Computed values

[r2SCAN] m-hafnia, pair made of a substitutional Ca impurity at the Hf site and H at an interstitial site (Ca_Hf–Hᵢ), total magnetic moment 1 μB for q = -2 and 0 μB for q = -3, metastable configuration at q = -2 (remark: one charge is never the lowest (negative U); the pair isn't bound at some charges; the host also self-traps holes; such values missed their lab check): photoluminescence linewidth at 0 K for recombination of a valence-band hole with the defect in charge state -3 = 0.49 eV
[r2SCAN] silicon, pair made of a Ge substitutional and a Pt substitutional (GeSi–PtSi), net magnetization 1 μB (q = +1), 0 μB (q = 0) (remark: the spin is unsure; the pair isn't bound at some charges; such values missed their lab check): photoluminescence linewidth at 0 K for recombination of a valence-band hole with the defect in charge state 0 = 0.09 eV
[DD-r2SCAN] 4H-silicon carbide, pair made of a substitutional Mg impurity at the Si site and a substitutional Mg impurity at the Si site (MgSi–MgSi), hk configuration on the Si sublattice, M = 2 μB (q = 0) and 3 μB (q = -1), metastable geometry in the 0 charge state (remark: may be a broken-symmetry spin state; the spin is unsure; such values missed their lab check): free-to-bound emission linewidth at 0 K (electron capture in charge state 0) = 0.36 eV, photoluminescence linewidth at 0 K for recombination of a valence-band hole with the defect in charge state -1 = 0.32 eV
[HISS] rutile SnO2 in P42/mnm, Ni on Sn's site, net spin 0 μB at charge 0 and 1 μB at charge -1, in a metastable form at charge -1 (remark: a lower electronic state was found; such values missed their lab check): free-to-bound emission linewidth at 0 K (electron capture in charge state 0) = 0.57 eV
[DD-r2SCAN] rutile germania, substitutional Mn impurity at the Ge site (MnGe), net magnetization 3 μB (q = 0), 4 μB (q = -1) (remark: such values missed their lab check): free-to-bound emission linewidth at 0 K (electron capture in charge state 0) = 0.73 eV, photoluminescence linewidth at 0 K for recombination of a valence-band hole with the defect in charge state -1 = 0.66 eV
[HSE06] c-boron arsenide, substitutional Mn impurity at the B site (MnB), net magnetization 3 μB (q = +1), 4 μB (q = 0) (remark: may be a broken-symmetry spin state; such values missed their lab check): free-to-bound emission linewidth at 0 K (electron capture in charge state +1) = 0.10 eV
[r2SCAN] alpha-aluminum oxide in R-3c, rhombohedral, pair made of a substitutional N impurity at the O site and a missing O atom (NO–VO), net magnetization 0 μB (q = +1), 1 μB (q = 0) (remark: such values missed their lab check): free-to-bound emission linewidth at 0 K (electron capture in charge state +1) = 0.74 eV, photoluminescence linewidth at 0 K for recombination of a valence-band hole with the defect in charge state 0 = 0.72 eV
[r2SCAN] baddeleyite (zirconium dioxide), substitutional Ni impurity at the Zr site (NiZr), net magnetization 1 μB (q = +1), 2 μB (q = 0) (remark: the same atoms are lower as another defect; the spin is unsure; a lower electronic state was found; such values missed their lab check): free-to-bound emission linewidth at 0 K (electron capture in charge state +1) = 0.56 eV
[DD-r2SCAN] aluminum nitride, substitutional Pd impurity at the Al site (PdAl), net magnetization 2 μB (q = +1), 3 μB (q = 0) (remark: such values missed their lab check): free-to-bound emission linewidth at 0 K (electron capture in charge state +1) = 0.49 eV, photoluminescence linewidth at 0 K for recombination of a valence-band hole with the defect in charge state 0 = 0.45 eV
[HISS] HfZrO4 in Pc, C on O's site, on the O site with 2 Hf + 2 Zr neighbours at a mean 2.19 Å, net spin 1 μB at charge +3 and 0 μB at charge +2 (remark: it has rearranged away from the named sites; such values missed their lab check): free-to-bound emission linewidth at 0 K (electron capture in charge state +3) = 0.52 eV
[HSE06] α-quartz silica in P3₂21, trigonal, pair made of a substitutional C impurity at the O site and Cu at an interstitial site (C_O–Cuᵢ), total magnetic moment 1 μB for q = -2 and 0 μB for q = -3, metastable configuration at q = -2 (remark: one charge is never the lowest (negative U); an unsure charge correction; such values missed their lab check): free-to-bound emission linewidth at 0 K (electron capture in charge state -2) = 0.67 eV, photoluminescence linewidth at 0 K for recombination of a valence-band hole with the defect in charge state -3 = 0.56 eV
[HISS] sinoite (disilicon dinitride oxide), N antisite on the O site (NO), net magnetization 1 μB (q = 0), 0 μB (q = -1) (remark: such values missed their lab check): free-to-bound emission linewidth at 0 K (electron capture in charge state 0) = 0.70 eV, photoluminescence linewidth at 0 K for recombination of a valence-band hole with the defect in charge state -1 = 0.68 eV
[HISS] β-silicon nitride in P6₃/m, hexagonal, pair made of O at an interstitial site and O at an interstitial site (Oᵢ–Oᵢ), net magnetization 1 μB (q = -1), 0 μB (q = -2) (remark: such values missed their lab check): free-to-bound emission linewidth at 0 K (electron capture in charge state -1) = 0.61 eV, photoluminescence linewidth at 0 K for recombination of a valence-band hole with the defect in charge state -2 = 0.63 eV
[DD-r2SCAN] magnesium oxide, substitutional Rh impurity at the Mg site (RhMg), net magnetization 1 μB (q = 0), 2 μB (q = -1) (remark: such values missed their lab check): free-to-bound emission linewidth at 0 K (electron capture in charge state 0) = 0.85 eV
[DD-r2SCAN] rutile TiO2 in P42/mnm, Mn on Ti's site, net spin 4 μB at charge -1 and 5 μB at charge -2 (remark: depends on the cell's size; the host also self-traps holes; such values missed their lab check): photoluminescence linewidth at 0 K for recombination of a valence-band hole with the defect in charge state -2 = 0.57 eV
[HSE06] gallium nitride, Fe at an interstitial site (Feᵢ), net magnetization 5 μB (q = +3), 4 μB (q = +2) (remark: such values missed their lab check): free-to-bound emission linewidth at 0 K (electron capture in charge state +3) = 0.37 eV
[DD-r2SCAN] IGZO in P2/m, monoclinic, pair made of a substitutional Sn impurity at the Ga site and a missing Ga atom (SnGa–VGa), ordered cations, spin moment of 1 μB in the -1 charge state and 0 μB in the -2 charge state (remark: one charge is never the lowest (negative U); such values missed their lab check): free-to-bound emission linewidth at 0 K (electron capture in charge state -1) = 0.51 eV, photoluminescence linewidth at 0 K for recombination of a valence-band hole with the defect in charge state -2 = 0.39 eV
[HISS] gallium arsenide, As interstitial (Asᵢ), total magnetic moment 0 μB for q = +1 and 1 μB for q = 0, metastable configuration at q = +1 (remark: such values missed their lab check): free-to-bound emission linewidth at 0 K (electron capture in charge state +1) = 0.09 eV, photoluminescence linewidth at 0 K for recombination of a valence-band hole with the defect in charge state 0 = 0.11 eV